Simulation summary

2H-MoTe2 (P63/mmc), C on Mo's site | DD-RSH-CAM (remark: this charge state isn't settled) | C–Mo nearest-neighbour bond length for charge +2 1.95 Å | C off-site displacement, q = +2 2.76 Å | C–Mo nearest-neighbour bond length for charge +1 1.96 Å | C off-site displacement, q = +1 2.74 Å | C–Mo nearest-neighbour bond length for charge 0 1.95 Å | C off-site displacement, q = 0 2.71 Å